At the r²SCAN level, Ca<sub>2</sub>In<sub>2</sub>O<sub>5</sub> in Ima2 shows a static dielectric constant of 13.2. According to HSE06+SOC, n-type conduction in SrSnS<sub>2</sub> in Cm has a peak thermoelectric power factor per relaxation time at 900 K for a thermopower magnitude of 100 μV/K or more of 27 ×10¹⁰ W/(m K² s). According to r²SCAN, YbTaO4 in P2/c has an rms vibrational amplitude of O in the a direction at 298 K of 0.074 Å, a b-axis RMS displacement of O at 298 K of 0.077 Å and a root-mean-square displacement of oxygen along the c axis at 298 K of 0.077 Å. According to HSE06+SOC, mobile holes (h⁺) in cubic SrCl<sub>2</sub> has a peak relaxation-time-normalized power factor at 300 K of 29 ×10¹⁰ W/(m K² s), a peak relaxation-time-normalized power factor at 600 K of 64 ×10¹⁰ W/(m K² s) and a peak relaxation-time-normalized power factor at 900 K of 98 ×10¹⁰ W/(m K² s).